When FeCo₂Ni (space group C2/m) is calculated with PBEsol, the unit-cell parameter a is 4.803 Å, the lattice parameter b is 7.997 Å, the c lattice constant is 2.395 Å, the ρ_calc is 9.022 g/cm^3, the mean distance to the closest neighbouring atom is 2.395 Å and the lattice parameter β (conventional cell) is 111.6 deg.

When yttrium orthoaluminate (YAlO₃) (space group Imma) is calculated with r²SCAN, the calculated E_g (direct) is 4.993 eV.

We ran PBEsol on SiGe (space group P3m1) and found that its V/N is 21 Å³ per atom.

When NiAl₂ (space group Immm) (under biaxial strain of -2.4% in the (001) plane, other dimensions fixed) is calculated with PBE (remark: without LO-TO splitting), the highest optical phonon frequency at Γ is 460 cm^-1.

We ran r2SCAN+rVV10 on Al₂NP (space group Amm2) and found that its V/N is 17 Å³ per atom.

We ran PBE+U on Ca3V2O7 (space group Cmc21) and found that its unit-cell parameter a is 18.95 Å, its lattice parameter b is 5.488 Å and its c lattice constant is 5.568 Å.

When Sc7InN8 (space group P2/m) (-1.5% biaxial strain in the (001) plane) is calculated with PBE, the reciprocal of the direction-averaged inverse hole effective mass is 0.422 mₑ, the strain energy is 7.999 meV atom⁻¹ and the average in-plane normal stress (+ tensile, − compressive) is -7.216 GPa.

When ZnSn₂GeO₄ (space group Cm) is calculated with PBE, the E_form is -1.2 eV atom⁻¹.